crystal, symmetry, case, theory, remark, result
monoclinic gallium(III) oxide, -, "vacancy–vacancy complex (V(O)–V(O)), q = 0, 3-fold coordinated O site, host O–Ga bond lengths 1.84–1.94 Å", r2SCAN, "such values missed their lab check, which had only other elements", initial-state Ga 2p binding-energy shift from the perfect crystal (mean over 4 atoms 2.2 Å from the defect's centre) 0.14 eV; initial-state Ga 2p binding-energy shift from the perfect crystal (mean over 2 atoms 2.5 Å from the defect's centre) 0.38 eV
zinc-blende gallium(III) arsenide, "F-43m, no. 216", "yttrium incorporated on the gallium sublattice, q = 0", r2SCAN, "such values missed their lab check, which had only other elements; one k-point can split like atoms by about 0.3 eV", initial-state Ga 2p binding-energy shift from the perfect crystal (mean over 11 atoms 4.1 Å from the defect's centre) -0.01 eV